First-principles data

Q: What does r2SCAN give for PtNi₂Cr [I4̄m2, #119]?
A: The resistivity–mean free path product along the worst axis is 11.1 ×10⁻¹⁶ Ω m².

Task: estimate the r2SCAN result for Rh₃CoV₂ [Cmmm, #65].
Answer: resistivity–mean free path product along the worst axis 13.5 ×10⁻¹⁶ Ω m² and spin polarization of the current 6 %

Q: What does r2SCAN give for Sc2ZnIn5 [Amm2]?
A: The resistivity–mean free path product along the worst axis is 18.3 ×10⁻¹⁶ Ω m².

Q: What does r2SCAN give for Ti₄RhS₈ [C2/m, #12]?
A: The resistivity–mean free path product along the worst axis is 44.6 ×10⁻¹⁶ Ω m² and the spin polarization of the current is -11 %.

Q: What does r2SCAN give for InPd₃Ti₂ [P3̄m1, #164]?
A: The resistivity–mean free path product along the worst axis is 24.8 ×10⁻¹⁶ Ω m².

Q: What does r2SCAN give for Ga₃Pd₂Sr₂ [C2/m, #12]?
A: The resistivity–mean free path product along the worst axis is 28.2 ×10⁻¹⁶ Ω m².

Q: What does r2SCAN give for Al₂Nb₂Zr [P4/mbm, #127]?
A: The resistivity–mean free path product along the worst axis is 27.2 ×10⁻¹⁶ Ω m².

Task: estimate the r²SCAN+U result for AgMgMnCl6 [P-31c].
Answer: resistivity–mean free path product along the worst axis 126 ×10⁻¹⁶ Ω m² and spin polarization of the current 100 %

Q: What does r2SCAN give for GaPd₃Ca₄ [Pmm2, #25]?
A: The resistivity–mean free path product along the worst axis is 55.2 ×10⁻¹⁶ Ω m².

Q: What does r2SCAN give for Sc₄AuSe₂S [P2/m, #10]?
A: The resistivity–mean free path product along the worst axis is 28.1 ×10⁻¹⁶ Ω m².

Q: What does r2SCAN give for InAu₇Ge₂ [I4/mmm, #139]?
A: The resistivity–mean free path product along the worst axis is 11.4 ×10⁻¹⁶ Ω m².

Q: What does r2SCAN give for Au₄Mg₂LaCa [R3̄m, #166]?
A: The resistivity–mean free path product along the worst axis is 22.8 ×10⁻¹⁶ Ω m².

Task: estimate the r2SCAN result for Ni2ZnB [C2/m].
Answer: resistivity–mean free path product along the worst axis 22.5 ×10⁻¹⁶ Ω m²

Q: What does r2SCAN give for Pt₅Ru₄V₄ [I4/m, #87]?
A: The resistivity–mean free path product along the worst axis is 16.0 ×10⁻¹⁶ Ω m² and the spin polarization of the current is 34 %.

Q: What does r2SCAN give for SnAlSc₄N [Cmcm, #63]?
A: The resistivity–mean free path product along the worst axis is 279 ×10⁻¹⁶ Ω m².

Task: estimate the r2SCAN result for Pd₈Fe₂Sb [C2/m, #12].
Answer: resistivity–mean free path product along the worst axis 20.6 ×10⁻¹⁶ Ω m² and spin polarization of the current 47 %